First-principles data

r2SCAN meta-GGA gives a Zn atom (bonded to 5 O at 1.94 to 2.31 Å) in non-crystalline InGaZnO4 formed by cooling at 270 kelvin per picosecond (melt-quench model no. 8, without defects) (remark: such values missed their lab check; a learned potential made the glass; the sign means little, as η is near 1) a quadrupole coupling C_Q of ⁶⁷Zn of -18.9 MHz and a field-gradient asymmetry η of 0.94.